Calculated properties

Q: What does GGA-PBEsol give for Mg2HfZrO6 (R3, #146) (remark: doubtful: it includes the strain energy of another functional's geometry)?
A: The ΔE_mix vs. R-3 MgHfO3 and R-3 MgZrO3 is 0.049 meV atom⁻¹.